AuBaO<sub>2</sub> [P6<sub>3</sub>/mmc, No. 194], (11-20) surface, d<sub>slab</sub> = 10.5 Å
functional: r2SCAN
remark: doubtful: a missing or small moment may come from starting with too little spin, or none
density of states within about 0.2 eV of the Fermi level: 1.639 states/eV per atom